Calculated properties

Crystal & Symmetry & Case & Theory & Result \\
\hline
Pt2CoNi & I-4m2, no. 119 & fixed Fe2CoNi cell & DFT-PBEsol & mean NN distance 2.452 Å; avg. NN distance at the Pt site (12 neighbors) 2.483 Å \\
TaNbC2 & P-6m2, no. 187 & (10-10) biaxial strain, ε∥ = +2.25%, ε⊥ = 0 & DFT-PBEsol & mean NN distance 2.281 Å; shortest C–neighbor distance in the first coordination shell 2.279 Å; maximum first-shell C–neighbour separation r_max 2.299 Å \\
Bi2Se2Te & - & freestanding sheet, under an in-plane biaxial strain of +2% & DFT-PBE & mean NN distance 2.983 Å; separation of the outermost nuclei along the surface normal 7.150 Å; shortest Te–neighbor distance in the first coordination shell 3.278 Å; maximum first-shell Te–neighbour separation r_max 3.278 Å \\
K2TaNbO6 & P4/mmm, no. 123 & +4.5% [110]/[001] shear strain & DFT-PBEsol & mean NN distance 2.148 Å; shortest Nb–neighbor distance in the first coordination shell 1.992 Å; maximum first-shell Nb–neighbour separation r_max 1.993 Å \\
Ge3TiO8 & C2/m, no. 12 & fixed Ge3SiO8 cell & DFT-r2SCAN & mean NN distance 1.849 Å; avg. NN distance at the Ti site (6 neighbors) 1.904 Å \\
Sn5Si9 & R3m, no. 160 & fixed Ge5Si9 cell & DFT-PBEsol & mean NN distance 2.341 Å; avg. NN distance at the Sn site (4 neighbors) 2.429 Å \\
Ge2Ga2Te5 & P-3m1, no. 164 & (0001) biaxial strain, ε∥ = +2.4%, ε⊥ = 0 & r2SCAN+rVV10 & mean NN distance 2.843 Å; shortest Te–neighbor distance in the first coordination shell 2.745 Å; maximum first-shell Te–neighbour separation r_max 3.110 Å \\
PbHg6S7 & R3m, no. 160 & fixed PbCd6S7 cell & DFT-PBE & mean NN distance 2.586 Å; avg. NN distance at the Hg site (4 neighbors) 2.578 Å \\
Bi3SbS6 & - & freestanding sheet & DFT-PBEsol & mean NN distance 2.707 Å; separation of the outermost nuclei along the surface normal 6.575 Å; unit-cell parameter a 3.953 Å; lattice parameter b 6.870 Å; average first-shell bond length around the S site 2.818 Å \\
CdHgZnTe3 & P3m1, no. 156 & (0001) biaxial strain, ε∥ = -3.6%, ε⊥ = 0 & DFT-PBEsol & mean NN distance 2.660 Å; shortest Zn–neighbor distance in the first coordination shell 2.578 Å; maximum first-shell Zn–neighbour separation r_max 2.620 Å \\
CdZn5S3Se3 & P3m1, no. 156 & +1.5% [1-100]/[11-20] shear strain & DFT-PBE & mean NN distance 2.416 Å; shortest Zn–neighbor distance in the first coordination shell 2.346 Å; maximum first-shell Zn–neighbour separation r_max 2.480 Å \\
magnesium hafnate (MgHfO3) & C2/m, no. 12 & fixed MgTiO3 cell & DFT-PBE & mean NN distance 1.940 Å; avg. NN distance at the Hf site (4 neighbors) 1.934 Å \\